{"formula": "HfBaAs₂O₈", "sg": "P-3m1", "xc": "DFT-PBEsol", "remark": "without LO-TO splitting", "highest-frequency Γ mode without LO–TO splitting [cm⁻¹]": 987}
{"formula": "Cd₂Mg₄STe₅", "sg": "P3m1", "xc": "PET-MAD-S 1.6 (machine-learned potential)", "remark": "without LO-TO splitting", "highest-frequency Γ mode without LO–TO splitting [cm⁻¹]": 272}
{"formula": "ordered HgSe₀.₁₂₅Te₀.₈₇₅", "sg": "Pmm2", "xc": "Stillinger-Weber (force field)", "remark": "without LO-TO splitting", "highest-frequency Γ mode without LO–TO splitting [cm⁻¹]": 199}
{"formula": "Sr2PtH4", "sg": "I4/mmm", "xc": "SevenNet-l3i5+D3(BJ) (machine-learned potential)", "remark": "without LO-TO splitting", "highest-frequency Γ mode without LO–TO splitting [cm⁻¹]": 1981}
{"formula": "AgCu₃S₂ (silver copper sulfide)", "sg": "R-3m", "xc": "PET-OMAD-S (machine-learned potential)", "remark": "without LO-TO splitting", "highest-frequency Γ mode without LO–TO splitting [cm⁻¹]": 226}
{"formula": "BaTaRhO₆ (barium tantalum rhodium oxide)", "sg": "P312", "xc": "DFT-PBEsol", "remark": "without LO-TO splitting", "highest-frequency Γ mode without LO–TO splitting [cm⁻¹]": 711}
{"formula": "AgPdSn intermetallic", "sg": "F-43m", "xc": "DFT-PBEsol", "remark": "without LO-TO splitting", "highest-frequency Γ mode without LO–TO splitting [cm⁻¹]": 183}
{"formula": "Ag₂BeGeTe₃S", "sg": "P1", "xc": "MACE-MPA-0 (machine-learned potential)", "remark": "without LO-TO splitting", "highest-frequency Γ mode without LO–TO splitting [cm⁻¹]": 458}